Calculated properties

When a Zn atom (neighbours O at 1.86, 1.88 and 1.91 Å; nearest metal Ga at 3.06 Å; 4.62 Å from the defect) at an O vacancy (charge +1; the missing O was bonded to 1 Ga and 2 Zn; nearest metals Ga at 1.8 Å, Zn at 2.6 Å, Zn at 2.8 Å, In at 3.0 Å and Ga at 3.7 Å) in low-density a-InGaZnO4 (ρ = 4.75 g/cm³) is calculated with HSE06 on r2SCAN geometries (remark: not checked against measurements; a learned potential made the glass; the isotropic part lacks core polarization; this form is never the stable one in HSE06), the A_iso(⁶⁷Zn) is 17.1 MHz, the principal ⁶⁷Zn HFCC (smallest in magnitude) is 16.3 MHz, the intermediate-magnitude ⁶⁷Zn A-tensor principal component is 16.9 MHz and the ⁶⁷Zn hyperfine coupling Azz (largest-magnitude principal value) is 18.2 MHz.